{"compound": "Hf₄Ru₅Sn", "space_group": "P4/mmm", "method": "MACE-MPA-0 (machine-learned potential)", "remark": "without LO-TO splitting", "highest optical phonon frequency at Γ [cm⁻¹]": 212}
{"compound": "MgHgZn₂S₄", "space_group": "R3m", "method": "PET-OMat-S (machine-learned potential)", "remark": "without LO-TO splitting", "highest optical phonon frequency at Γ [cm⁻¹]": 362}
{"compound": "BaScAuS₃", "space_group": "Cmcm", "method": "r2SCAN", "remark": "without LO-TO splitting", "highest optical phonon frequency at Γ [cm⁻¹]": 330}
{"compound": "SrPt₂Ge", "space_group": "P6₃/mmc", "method": "PBEsol", "remark": "without LO-TO splitting", "highest optical phonon frequency at Γ [cm⁻¹]": 208}
{"compound": "BaZnAl3", "space_group": "I-4m2", "method": "PBEsol", "remark": "without LO-TO splitting", "highest optical phonon frequency at Γ [cm⁻¹]": 311}
{"compound": "Hf2Rh2In", "space_group": "P4/mbm", "method": "PET-MAD-S 1.6 (machine-learned potential)", "remark": "without LO-TO splitting", "highest optical phonon frequency at Γ [cm⁻¹]": 218}
{"compound": "Pd₂Bi", "space_group": "P6̄2m", "method": "PBEsol", "remark": "without LO-TO splitting", "highest optical phonon frequency at Γ [cm⁻¹]": 160}
{"compound": "Ni₂GeSi", "space_group": "Pmc2₁", "method": "MACE-MPA-0 (machine-learned potential)", "remark": "without LO-TO splitting", "highest optical phonon frequency at Γ [cm⁻¹]": 342}
{"compound": "FeBi2SnO6", "space_group": "P21/c", "method": "PBEsol", "remark": "without LO-TO splitting", "highest optical phonon frequency at Γ [cm⁻¹]": 534}
{"compound": "InAl₂P₂Sb", "space_group": "I4̄m2", "method": "PET-OMAD-S (machine-learned potential)", "remark": "without LO-TO splitting", "highest optical phonon frequency at Γ [cm⁻¹]": 388}
{"compound": "Y₂SiSe", "space_group": "R3̄m", "method": "PBEsol", "remark": "without LO-TO splitting", "highest optical phonon frequency at Γ [cm⁻¹]": 313}
{"compound": "In₂BiTe", "space_group": "Cmcm", "method": "PET-OMat-S (machine-learned potential)", "remark": "without LO-TO splitting", "highest optical phonon frequency at Γ [cm⁻¹]": 129}
{"compound": "In₂Ga₂As₃Sb", "space_group": "Cm", "method": "SevenNet-l3i5 (machine-learned potential)", "remark": "without LO-TO splitting", "highest optical phonon frequency at Γ [cm⁻¹]": 206}
{"compound": "SrScPd₂Al", "space_group": "I4̄m2", "method": "MACE-MPA-0 (machine-learned potential)", "remark": "without LO-TO splitting", "highest optical phonon frequency at Γ [cm⁻¹]": 253}
{"compound": "Ta₅Co", "space_group": "C2/m", "method": "EAM (force field)", "remark": "without LO-TO splitting", "highest optical phonon frequency at Γ [cm⁻¹]": 193}
{"compound": "Sc₂GeTe", "space_group": "P6₃/mmc", "method": "PBEsol", "remark": "without LO-TO splitting", "highest optical phonon frequency at Γ [cm⁻¹]": 265}